Calculated properties

A (11$\bar{2}$0) slab of rhombohedral Pb$_4$SnS$_5$ (space group R$\bar{3}$m, rhombohedral) (8.3 Å thick film) was studied in HSE06, where its EA equals 3.08 eV.
Within r²SCAN, a (11$\bar{2}$0) slab of rhombohedral Cd$_3$Hg$_2$STe$_4$ (space group R3m, rhombohedral) (4.5 Å thick film) is found to have an EA of 3.50 eV.
A Si-for-As substitution ($\mathrm{Si_{As}}$) (site 2 of 2) in a sheet of As$_2$O$_3$ (site fraction 1/8) was studied in r²SCAN+D3(BJ) (remark: doubtful), where its EA equals 2.75 eV.
The (111) surface of Rb2ZrBr6 (space group Fm-3m) (18.4 Å film) was studied in TASK, where its EA equals 2.94 eV.
A (10$\bar{1}$0) slab of trigonal NaIrS$_2$ (space group P$\bar{3}$m1, trigonal) (15.7 Å thick film) was studied in LDA, where its EA equals 4.56 eV.
A (101) slab of tetragonal ScCuOS (space group P4/nmm, tetragonal) (13.2 Å thick film) was studied in LDA, where its EA equals 3.54 eV.
The (100) surface of CaAgAsO4 (space group I-4) (13.9 Å film) was studied in rMS-RPBEl, where its EA equals 3.49 eV.
A sheet of Hf$_4$S$_4$TeSe$_3$ was studied in rev-vdW-DF2, where its EA equals 5.15 eV.
A (100) slab of monoclinic KLiZnTe$_2$ (space group C2/m, monoclinic) (18.0 Å thick film) was studied in HSE12, where its EA equals 2.13 eV.
Within r²SCAN, a (11$\bar{2}$0) slab of trigonal RbKZn$_2$P$_2$ (space group P$\bar{3}$m1, trigonal) (4.0 Å thick film) is found to have an EA of 1.37 eV.
The (100) surface of Sr2FeReO6 (space group I4/m) (11.0 Å film) was studied in r²SCAN (remark: doubtful), where its EA equals 3.90 eV.
A (100) slab of monoclinic Ba$_2$CaB$_2$S$_6$ (space group C2/m, monoclinic) (14.9 Å thick film) was studied in HSE06, where its EA equals 1.86 eV.
Within HSE06, a (100) slab of tetragonal TlHF$_2$ (space group I4/mcm, tetragonal) (5.9 Å thick film) is found to have an EA of 2.86 eV.
A (100) film of RbIn$_4$I$_5$ (~11 Å thick ({310} of the parent cubic lattice), outermost In replaced by Tl) was studied in HSEsol, where its EA equals 2.42 eV.
The (100) surface of Cd5STe4 (space group I-4m2) (6.8 Å film) was studied in r²SCAN, where its EA equals 3.92 eV.
Within MS2, the (001) surface of BeP2 (space group P41212) (17.0 Å film) is found to have an EA of 3.91 eV.
A (010) slab of monoclinic MgLu$_2$TiO$_6$ (space group P2$_1$/c, monoclinic) (8.3 Å thick film) was studied in HSE06, where its EA equals 2.31 eV.
Within r²SCAN+D3(BJ), the (001) surface of NaO3Cl (space group P213) (9.9 Å film) is found to have an EA of 0.96 eV.
A sheet of monoclinic PdGeSe$_4$ (space group P2/m, monoclinic) (layer count 1) was studied in rVV10, where its EA equals 5.30 eV.
Within vdW-DF2, a sheet of ScI3 (space group R-3) (4 layers) is found to have an EA of 4.44 eV.
Within HISS, the (110) surface of antifluorite Rb2O (space group Fm-3m) (4.7 Å film) is found to have an EA of 0.84 eV.
Within PBEsol+U, a (110) slab of monoclinic Sc$_2$CrF$_8$ (space group C2/m, monoclinic) (10.2 Å thick film) is found to have an EA of 4.40 eV.
The (11-20) surface of delafossite ScCuO2 (space group R-3m) (6.4 Å film) was studied in HISS, where its EA equals 1.38 eV.
Within PBEsol, a (10$\bar{1}$0) slab of trigonal NaTl$_2$CrCl$_6$ (space group P$\bar{3}$m1, trigonal) (11.9 Å thick film) is found to have an EA of 4.06 eV.
Within LDA, a (100) slab of orthorhombic HgP$_2$ (space group Pna2$_1$, orthorhombic) (14.7 Å thick film) is found to have an EA of 3.32 eV.
A (001) slab of tetragonal LaTaO$_4$ (space group I4$_1$/a, tetragonal) (11.5 Å thick film) was studied in PBEsol, where its EA equals 2.67 eV.
Within MS2, a (100) slab of ramsdellite TiO$_2$ (18.8 Å thick film) is found to have an EA of 5.09 eV. Experiment gives TiO2 (phase not stated) an electron affinity of 4.1 eV.
A (110) slab of cubic MgCuP (space group F$\bar{4}$3m, cubic) (8.2 Å thick film) was studied in TASK, where its EA equals 1.86 eV.
Within HISS+SOC, a (010) slab of monoclinic Cd$_2$ZnS$_2$Te (space group Cm, monoclinic) (8.3 Å thick film) is found to have an EA of 3.52 eV.
Within HSE12s+SOC, a (100) slab of monoclinic In$_4$AlP$_2$Sb$_3$ (space group C2, monoclinic) (19.5 Å thick film) is found to have an EA of 3.26 eV.
The (010) surface of Cd2SSe (space group Pmmn) (11.0 Å film) was studied in HISS, where its EA equals 4.55 eV.
A sheet of monoclinic PtSSe (space group Pm, monoclinic) (layer count 1) was studied in rVV10, where its EA equals 4.68 eV.